## Y2Cu7Al in P-4m2
DFT (r2SCAN) results
width of the hyperbolic region: 0.00 eV
average interband contribution to Im(ε) in the 800–2500 nm range: 44

## Tl3Pb2NbS6 in C2/m
r2SCAN+rVV10 results
Nb–S nearest-neighbor distance: 2.48 Å
Pb–S nearest-neighbor distance: 2.88 Å
Tl–S nearest-neighbor distance: 3.05 Å

## hexagonal Nb2BS in P63/mmc, #194
DFT (r2SCAN) results
magnitude of the B quadrupole coupling constant: 0.237 MHz
highest-frequency B NQR line: 0.118 MHz
EFG Vzz (S): 2.09 ×10²¹ V/m²
ηQ(S): 0.00
magnitude of the S quadrupole coupling constant: 3.50 MHz
highest-frequency S NQR line: 1.75 MHz

## Na3PuO4(OH)2 in Fdd2
DFT (r2SCAN) results
effective density of states in the valence band at 300 K: 2.1e+21 per cm³
energy offset ΔE to the next same-spin valence band: 0.00 eV
energy separation between the spin-up and spin-down valence-band maxima: 0.03 eV

## monoclinic Ti3Mg2O8 in C2/m, #12
DFT (r2SCAN) results
second-order elastic constant C11: 248 GPa
second-order elastic constant C12: 67.0 GPa
second-order elastic constant C13: 111 GPa
second-order elastic constant C22: 324 GPa
second-order elastic constant C23: 124 GPa
second-order elastic constant C33: 257 GPa

## orthorhombic C4N4Te in P212121, #19
r2SCAN+rVV10 results
C–N nearest-neighbor distance: 1.16 Å
N–Te nearest-neighbor distance: 2.02 Å

## tetragonal Ag2MgBa5 in I4/mcm, #140
DFT (r2SCAN) results
Ag–Ag nearest-neighbor distance: 3.02 Å
Ba–Ag nearest-neighbor distance: 3.53 Å
Ba–Mg nearest-neighbor distance: 3.90 Å

## tetragonal Nb2Ge in I4/mmm, #139
DFT (r2SCAN) results
modulus of rigidity (G): 54.0 GPa
Young's modulus: 147 GPa
Poisson coefficient: 0.36
crystal density: 8.30 g cm⁻³
bulk modulus (K): 178 GPa
universal elastic anisotropy (AU): 5.3